Calculated properties

VFe5Rh6 (P2/m) / r2SCAN / magnetization: 1.42 T / spin polarization at E_F: -63 %
TlNiTc2O8 (C2/m) / r2SCAN+U / magnetization: 0.059 T / spin polarization at E_F: -100 %
LaY3Ru (Cm) / r2SCAN / magnetization: 0.005 T / spin polarization at E_F: 5 %
Rb2CuBr3Cl (Immm) / r2SCAN+rVV10 / magnetization: 0.049 T / spin polarization at E_F: -49 %
Y2ScAs2 (P4/mbm) / r2SCAN / magnetization: 0.077 T / spin polarization at E_F: 45 %
Ba2Sr2Ca (Immm) / r2SCAN / magnetization: 0.00 T / spin polarization at E_F: -24 %
NiCuAu (Cmcm) / r2SCAN / magnetization: 0.084 T / spin polarization at E_F: -30 %
Ba6In2NF (Fm-3m) / r2SCAN+rVV10 / magnetization: 0.060 T / spin polarization at E_F: -51 %
TiCoPt2 (I4/mmm) / r2SCAN / magnetization: 0.37 T / spin polarization at E_F: 1 %
Sr4BiO7 (P21) / r2SCAN / magnetization: 0.060 T
CrSnF4 (C2/c) / r2SCAN+U / magnetization: 0.53 T
EuPdCuP2 (I-4m2) / r2SCAN / magnetization: 0.96 T / spin polarization at E_F: 47 %
MnNpO4 (Cmmm) / r2SCAN+U / magnetization: 0.93 T / spin polarization at E_F: 100 %
CuNpCl6 (C2/m) / r2SCAN+rVV10 / magnetization: 0.11 T
CuAlCr4Se8 (F-43m) / r2SCAN / magnetization: 0.48 T
TiMnB (P-62m) / r2SCAN / magnetization: 0.59 T / spin polarization at E_F: 9 %
inverse Heusler Mn2CoSi / r2SCAN / magnetization: 0.78 T / spin polarization at E_F: 100 %
GdAg3P2S8 (C2/c) / r2SCAN / magnetization: 0.26 T
Ba2InGe (Amm2) / r2SCAN / magnetization: 0.042 T / spin polarization at E_F: -40 %
Y6Pt2S (P2_1/c) / r2SCAN / magnetization: 0.058 T / spin polarization at E_F: 9 %
LiRuO2 (Pnnm) / r2SCAN / magnetization: 0.057 T / spin polarization at E_F: -5 %
Ca2Mg2NiAs3 (P6_3/mmc) / r2SCAN / magnetization: 0.032 T / spin polarization at E_F: -69 %
VRuRh (P3m1) / r2SCAN / magnetization: 0.019 T / spin polarization at E_F: 11 %
Sr12Zn5In (Immm) / r2SCAN / magnetization: 0.004 T / spin polarization at E_F: -5 %